Calculated properties

Task: estimate the optB88-vdW//r²SCAN+rVV10 result for the reaction Ge-H* + Ru(tmm)(CO)3 → Ge-Ru(CO)3(tmm·H)* (Ru(tmm)(CO)3 = tricarbonyl(trimethylenemethane)ruthenium) on H/Si0.5Ge0.5(100)-(2×1) (two H per dimer, one on each atom) (lateral cell area: 1.22 nm²) (remark: r2SCAN+rVV10 missed its lab check on barriers; from a constrained structure, not a true saddle; one random arrangement of the alloy).
Answer: energy barrier with respect to the adsorbed state 1.30 eV and energy of the transition state with respect to the separated reactants 0.75 eV

Q: What does r²SCAN+rVV10 give for the reaction O-H* + InCp → O-In* + CpH (InCp = (cyclopentadienyl)indium) on amorphous SiO2 with 4.1 OH per 100 Å² of surface (lateral cell area: 1.45 nm²) (remark: this method missed its lab check on barriers; one patch of a glass that a learned potential made; the adsorbed and transition states count from slightly different forms of the surface; the slab has a lower form)?
A: The energy barrier with respect to the adsorbed state is 0.84 eV.

Q: What does r²SCAN+rVV10 give for the reaction SiH3Me → SiH2Me* + H* (SiH3Me = methylsilane) on amorphous Al2O3 with 7.2 OH per 100 Å² of surface (lateral cell area: 1.11 nm²) (remark: this method missed its lab check on barriers; includes a surface proton's move; one patch of a glass that a learned potential made; the slab has a lower form)?
A: The energy barrier with respect to the adsorbed state is 1.01 eV.

Task: estimate the optB88-vdW//r²SCAN+rVV10 result for the reaction BuSH → SBu* + H* (by S-H scission; BuSH = butanethiol) on H/Co(0001) (θ = 1 ML, fcc hollows) (lateral cell area: 0.84 nm²) (remark: r2SCAN+rVV10 missed its lab check on barriers).
Answer: energy barrier with respect to the adsorbed state 1.05 eV and energy of the transition state with respect to the separated reactants 0.36 eV